DFT (r2SCAN) run on Pd5Pt6Sb [Immm] finished: number of 5p electrons per antimony atom in filled states = 3.0, normalized first moment of the occupied Sb 5p projected density of states about E_F = -5.54 eV
r2SCAN+U run on LaCoRuO6 [#149] finished: Drude plasma frequency = 1.23 eV, r.m.s. Fermi speed = 1.36 ×10⁵ m/s, interconnect figure of merit ρλ = 46.2 ×10⁻¹⁶ Ω m², smallest principal plasma frequency = 1.21 eV, largest principal value of ω_p = 1.26 eV, resistivity × MFP along the best axis = 43.1 ×10⁻¹⁶ Ω m²